{"formula": "CsB3O3F2(OH)2", "sg": "P21/c", "xc": "r²SCAN", "V_zz at the Cs nucleus [×10²¹ V/m²]": -1.71, "η_Q(Cs)": 0.15, "magnitude of C_Q(Cs) [MHz]": 0.142, "highest nuclear quadrupole resonance frequency of cesium [MHz]": 0.030}
{"formula": "Ca₂NiPdZn", "sg": "Imm2", "xc": "r²SCAN", "V_zz at the Zn nucleus [×10²¹ V/m²]": 6.82, "η_Q(Zn)": 0.75, "magnitude of C_Q(Zn) [MHz]": 20.1, "highest nuclear quadrupole resonance frequency of zinc [MHz]": 5.55}
{"formula": "GaMgPr", "sg": "P6̄2m", "xc": "r²SCAN", "number of electrons in occupied 5d states per Pr atom": 2.3, "DOS-weighted average of E − E_F over occupied Pr 5d states [eV]": -1.73, "number of electrons in occupied 4s states per Ga atom": 1.3, "DOS-weighted average of E − E_F over occupied Ga 4s states [eV]": -6.22, "number of electrons in occupied 4p states per Ga atom": 2.9, "DOS-weighted average of E − E_F over occupied Ga 4p states [eV]": -1.65}
{"formula": "KH3Se2O8", "sg": "P21/c", "xc": "r2SCAN shifted to the HSE06 gap", "RI (long-wavelength limit)": 1.59, "optical dielectric constant": 2.53, "refractive index n (λ = 589 nm)": 1.61, "zero-frequency electronic birefringence Δn(0)": 0.062, "refractive-index anisotropy at 589 nm": 0.064, "Abbe's number": 56}
{"formula": "Li₂O₄Rb₂Th", "sg": "C2/m", "xc": "HSE06", "calculated min. direct gap [eV]": 5.22, "calculated band gap including spin-orbit coupling [eV]": 4.87, "calculated smallest direct gap including spin–orbit coupling (SOC) [eV]": 5.10}
{"formula": "KNiPuSe3", "sg": "P21/m", "xc": "r2SCAN+rVV10", "total DOS at the Fermi energy calculated with SOC [per eV per atom]": 0.62}
{"formula": "Cs₂Se₃Th", "sg": "C2/m", "xc": "r2SCAN+rVV10", "E_hull [meV atom⁻¹]": 0.0, "energy of cohesion [eV per atom]": 4.49, "density [g cm⁻³]": 5.43, "formation energy with SOC [eV per atom]": -1.822}
{"formula": "Ag₃In₅", "sg": "P6₃/mcm", "xc": "r²SCAN", "number of electrons in occupied 4d states per Ag atom": 9.8, "DOS-weighted average of E − E_F over occupied Ag 4d states [eV]": -5.27, "number of electrons in occupied 5s states per In atom": 1.4, "DOS-weighted average of E − E_F over occupied In 5s states [eV]": -4.91, "number of electrons in occupied 5p states per In atom": 2.0, "DOS-weighted average of E − E_F over occupied In 5p states [eV]": -3.60}